{"formula": "(η⁵-C5H5)Co(CO)2 on bare Ti(0001)", "case": "adsorbed without dissociation, 0.84/nm²", "xc": "r2SCAN+rVV10", "remark": "partly dissociated, with a bond stretched by over 18%; may include a change of the slab's magnetic state; the slab's magnetism is unchecked; the slab's magnetism is probably much exaggerated", "molecular deformation energy on adsorption [eV]": 12.40, "interaction energy between the deformed adsorbate and the deformed surface [eV]": -21.88}